{"compound": "gas-phase dissociative electron attachment e⁻ + SiCl(NMe2) → Si(NMe2)⁻ + Cl", "method": "PBE0-D3(BJ)//ωB97X-D3(BJ)", "remark": "not checked against measurements; a ground state's spin is unsure", "0 K thermochemical limit for the reaction [eV]": 4.22}